DFT results

Ni7Sn in P-6m2, neutral vacant Ni site (site 1 of 3), 24-atom supercell, Ni-rich conditions; r²SCAN; E_f 1.6 eV
Nb8RuAl3C4 in Imm2, substitutional Ta impurity at the Nb site (site 3 of 4), 6.25% Ta-doped; r²SCAN; average DOS within approximately ±0.4 eV of the Fermi level 0.389 states/eV per atom
MgHg4SeTe4 in Imm2, (0 1 0) face, 9.1 Å thin film; GGA-PBEsol; surface energy γ 0.2 J/m^2
La4Pd3PtSi4 in C2; AM05 (remark: doubtful: it includes the strain energy of another functional's geometry); mixing enthalpy with respect to I41md LaPdSi and I41md LaPtSi -1.659 meV per atom
MgLu2Ge2 in P4/mbm, (1 0 0) face, 7.1 Å thin film; r²SCAN (remark: doubtful); average DOS within approximately ±0.2 eV of the Fermi level 0.342 states/eV per atom
TiPdSi in Pnma; r2SCAN-L; theoretical HOMO-LUMO gap 0.000 eV
Hf5TiN6 in R32, substitutional Pb impurity at the Hf site (site 1 of 2), site fraction 1/20; HSE; energy of substitution 7.4 eV
SrMg6Ge2 in P4/mmm, substitutional Ga impurity at the Ge site, site fraction 1/8; PBEsol+D3(BJ) (remark: doubtful: it includes the strain energy of another functional's geometry); energy of substitution 0.3 eV